NiCu (P4/nmm, #129) by DFT-r2SCAN => Im ε$_{inter}$ at ħω = 3 eV 9.9, Im ε$_{inter}$ at ħω = 5 eV 4.6